DFT results

compound; space group; case; method; remark; result
rutile MgF2; P42/mnm; interstitial P; DD-RSH-CAM; "a lower state may be missing; an unsure finite-size correction; the host's gap may be too wide; this method missed its lab check"; "transition level above valence band (+5/+3) 6.26 eV; transition level below conduction band (+5/+3) 7.94 eV"
diamond cubic Si; Fd-3m, no. 227; Ag interstitial; DD-RSH-CAM + a hydrogenic model with r2SCAN's band mass; "a lower state may be missing; less sure for a partly filled d or f shell; this method missed its lab check"; "transition level above valence band (+1/0) 1.06 eV; transition level below conduction band (+1/0) 0.03 eV"
3C-SiC; -; Mg dopant on a Si site, in its lowest form at each charge; r2SCAN; not checked against measurements; "transition level above valence band (0/-1) 0.56 eV; pressure coefficient of the transition level's height above the valence band (0/-1) 1 meV/GPa; pressure coefficient of the transition level's depth below the conduction band (0/-1) -4 meV/GPa"
wurtzite ZnO; P63mc, no. 186; Mo interstitial; G₀W₀@r2SCAN + r2SCAN relaxation energies; "a lower state may be missing; the guest may have taken a host atom's site; less sure for a partly filled d or f shell; an unsure finite-size correction; the host's gap may be too narrow; not converged with the cell's size; not checked against measurements"; transition level above valence band (+6/+5) 0.57 eV
Bi on S's site in free-standing monolayer 1T-SnS2; -; -; r2SCAN+rVV10 + spin-orbit coupling; "the same atoms are lower as another defect; such values missed their lab check"; "transition level above valence band (+2/+1) 0.09 eV; transition level below conduction band (+2/+1) 1.86 eV; transition level relative to the vacuum level (+2/+1) -7.02 eV"
C; Fd-3m, no. 227; O substitutional next to a N substitutional, in its lowest form at each charge; HSE06; -; "transition level above valence band (+1/0) 2.47 eV; pressure coefficient of the transition level's height above the valence band (+1/0) 11 meV/GPa; pressure coefficient of the transition level's depth below the conduction band (+1/0) -6 meV/GPa"
Dy2O3; Ia-3; Ge on Dy's site, on the 8a site with 6 O neighbours at a mean 2.28 Å; G₀W₀@r2SCAN + r2SCAN relaxation energies; "the host's gap may be too narrow; not converged with the cell's size; not checked against measurements; 4f levels left out"; transition level above valence band (+1/-1) 3.78 eV
zinc-blende BP; F-43m; interstitial As; r2SCAN with HSE06 band edges; "a lower state may be missing; not converged with the cell's size"; "transition level above valence band (+1/0) 0.64 eV; transition level below conduction band (+1/0) 1.32 eV; transition level above valence band (0/-1) 1.28 eV; transition level below conduction band (0/-1) 0.68 eV"